Simulation summary

Compound & Space group & Functional & Result \\
\hline
CaGa$_2$Te$_4$ & #97 & r2SCAN+rVV10 & second-order elastic constant C$_{11}$ 40.7 GPa; second-order elastic constant C$_{12}$ 28.8 GPa; second-order elastic constant C$_{13}$ 16.8 GPa; second-order elastic constant C$_{33}$ 85.0 GPa; second-order elastic constant C$_{44}$ 21.1 GPa; second-order elastic constant C$_{66}$ 21.2 GPa \\
ScAgSn$_2$ & #123 & r²SCAN & second-order elastic constant C$_{11}$ 95.4 GPa; second-order elastic constant C$_{12}$ 75.0 GPa; second-order elastic constant C$_{13}$ 54.6 GPa; second-order elastic constant C$_{33}$ 124 GPa; second-order elastic constant C$_{44}$ 16.4 GPa; second-order elastic constant C$_{66}$ 34.3 GPa \\
Y2IrCuC & P4/mmm & r²SCAN & second-order elastic constant C$_{11}$ 220 GPa; second-order elastic constant C$_{12}$ 37.3 GPa; second-order elastic constant C$_{13}$ 49.8 GPa; second-order elastic constant C$_{33}$ 472 GPa; second-order elastic constant C$_{44}$ 38.3 GPa; second-order elastic constant C$_{66}$ 40.9 GPa \\
La6As2PSe3 & C2/m & r2SCAN+rVV10 & second-order elastic constant C$_{44}$ 75.9 GPa; second-order elastic constant C$_{55}$ 34.6 GPa; second-order elastic constant C$_{66}$ 30.1 GPa; second-order elastic constant C$_{15}$ 21.7 GPa; second-order elastic constant C$_{25}$ -11.2 GPa; second-order elastic constant C$_{35}$ -8.2 GPa \\
Ca$_3$Pt$_2$Zn$_2$P$_4$ & #164 & r²SCAN & second-order elastic constant C$_{11}$ 187 GPa; second-order elastic constant C$_{12}$ 89.4 GPa; second-order elastic constant C$_{13}$ 43.0 GPa; second-order elastic constant C$_{33}$ 123 GPa; second-order elastic constant C$_{44}$ 35.4 GPa; second-order elastic constant C$_{14}$ -3.8 GPa \\
Sc$_3$InO & #47 & r²SCAN & second-order elastic constant C$_{11}$ 171 GPa; second-order elastic constant C$_{12}$ 61.6 GPa; second-order elastic constant C$_{13}$ 35.0 GPa; second-order elastic constant C$_{22}$ 202 GPa; second-order elastic constant C$_{23}$ 58.7 GPa; second-order elastic constant C$_{33}$ 180 GPa \\
C$_{10}$H$_2$F$_4$ & #14 & r2SCAN+rVV10 & second-order elastic constant C$_{44}$ 9.5 GPa; second-order elastic constant C$_{55}$ 11.3 GPa; second-order elastic constant C$_{66}$ 4.2 GPa; second-order elastic constant C$_{15}$ -8.6 GPa; second-order elastic constant C$_{25}$ 2.9 GPa; second-order elastic constant C$_{35}$ -3.5 GPa \\
Ba$_3$Pd$_2$Cu$_2$ & #12 & r²SCAN & second-order elastic constant C$_{11}$ 48.0 GPa; second-order elastic constant C$_{12}$ 24.4 GPa; second-order elastic constant C$_{13}$ 25.3 GPa; second-order elastic constant C$_{22}$ 59.3 GPa; second-order elastic constant C$_{23}$ 25.4 GPa; second-order elastic constant C$_{33}$ 53.2 GPa \\